First-principles data

Task: estimate the OFR2 result for WMoVS4 in Cm (remark: not the ground state; doubtful: it includes the strain energy of another functional's geometry).
Answer: heat of formation -0.84 eV/atom

Task: estimate the PET-OMAD-S (machine-learned potential) result for HgCd3SSeTe2 in Amm2.
Answer: heat of formation -0.38 eV/atom

Task: estimate the rVV10 result for Ca4O4BrCl3 in Cm.
Answer: heat of formation -2.37 eV/atom

Task: estimate the r²SCAN result for AuCuBa2 in P63/mmc.
Answer: heat of formation -0.41 eV/atom

Task: estimate the LDA result for AlYLaMg in F-43m.
Answer: heat of formation -0.27 eV/atom

Q: What does LDA give for GeSn3S7Se in P3m1 (remark: doubtful: it includes the strain energy of another functional's geometry)?
A: The heat of formation is -0.43 eV/atom.

Task: estimate the r²SCAN-L result for CuTiZr in P4/nmm.
Answer: heat of formation -0.11 eV/atom

Q: What does HSE06+D3(BJ) give for NaSi in P3m1 (remark: doubtful: it includes the strain energy of another functional's geometry)?
A: The heat of formation is 0.05 eV/atom.